Calculated properties

## BiSb3Te6 (space group #166)
r²SCAN+rVV10 results
shear modulus: 20 GPa
E: 49 GPa
measured: Bi0.5Sb1.5Te3 (alloy, R-3m): shear modulus 21.1 GPa (initial sample before powdering, 4 mass% excess Te, ultrasonic), Young's modulus 40.1 GPa (polycrystal, mechanically alloyed, spark plasma sintered, nanoindentation)

## RuRhAl5Si (space group #187)
r2SCAN meta-GGA results
shear modulus: 54 GPa
E: 146 GPa

## As2Te2Se (space group #166)
r²SCAN+D4 results
shear modulus: 22 GPa
E: 53 GPa

## Ti3Po2O10 (space group C2/c)
r2SCAN meta-GGA results
shear modulus: 75 GPa
E: 190 GPa

## BiScAlTe3 (space group P-3m1)
r²SCAN+D4 results
shear modulus: 13 GPa
E: 32 GPa

## Sc12C5S7 (space group C2/m)
r2SCAN meta-GGA results
shear modulus: 94 GPa
E: 226 GPa

## CoPt8 (space group #139)
r2SCAN meta-GGA results
shear modulus: 87 GPa
E: 235 GPa

## In3SnO6 (space group #2)
r²SCAN+rVV10 results
shear modulus: 53 GPa
E: 143 GPa